With HSE06, we obtain for Tc_Ti in tetragonal TiSrO3 (space group I4/mcm, #140) (charge +2, spin 1/2, about C1 symmetry, nucleus: Tc with 6 O at 1.82 to 1.98 Å, part of the defect and with the most spin) (remark: transition-metal guests' couplings missed their lab check; some of the distortion may be the host's own; the orbital term is left out, and may be large) a ⁹⁹Tc dipolar hyperfine constant b (A∥ = a + 2b) of -133 MHz.